At the r2SCAN meta-GGA level, SnCdSeTe (P4mm) shows a volume of 28.3 Å³ per atom.